| Compound | Space group | System | Theory | Remark | Vacuum work function [eV] |
|---|---|---|---|---|---|
| CrRh2(001) surface | No. 141 | t_film = 22.6 Å | DFT (r2SCAN) | doubtful | 4.75 |
| FeRhCu2(100) surface | No. 119 | t_film = 5.5 Å | HSEsol | doubtful | 4.49 |
| LaScGa2(110) surface | No. 225 | t_film = 7.5 Å | HISS | - | 3.79 |
| Zr2Ti2CrN5(110) surface | No. 139 | t_film = 8.7 Å | rMS-RPBEl | - | 2.28 |
| Pd2AuCu2 | C2/m | (001) surface, 12.9 Å film | hybrid DFT (HSE06) | - | 4.54 |
| K2PtAs2(100) surface | No. 63 | t_film = 9.5 Å | DFT (r2SCAN) | doubtful | 2.85 |
| Nb2WMo6(100) surface | No. 12 | t_film = 6.1 Å | HSEsol | - | 3.98 |
| nickel germanide(001) surface | No. 129 | t_film = 9.6 Å | DFT (r2SCAN) | doubtful: the k-mesh, or the interpolation on it, may be too coarse | 4.72 |
| ScHf2Si2 | P4/mbm | (100) surface, 3.5 Å film | HSE03+SOC | - | 3.55 |
| V2RhPd2 | I4/mmm | (110) surface, 5.7 Å film | r2SCAN+SOC | - | 4.66 |
| Pd2Ni2AgIn5 | P3m1 | (11-20) surface, 8.8 Å film | hybrid DFT (HSE06) | - | 4.40 |
| VCr2Pt8(001) surface | No. 71 | t_film = 11.5 Å | DFT (PBEsol) | - | 5.07 |